| Compound | Case | Theory | Remark | Shortest Cu–Cu bond length [Å] | Maximum Cu–Cu bond length [Å] | Copper–oxygen bond distance to the adsorbate [Å] |
|---|---|---|---|---|---|---|
| adsorbate-free Cu(110) | surface Cu atom (bonded to 7 Cu, and to O of the adsorbate; level with the adsorbate-free surface's top heavy atom; one of 3 alike) beside the adsorbed product of the step MoO2Cl2 → MoO2Cl* + Cl*, coverage 0.93 × 10¹⁴ cm⁻² | r2SCAN+rVV10 | not fully relaxed in its magnetic state; the product may have lower forms | 2.43 | 2.60 | 2.02 |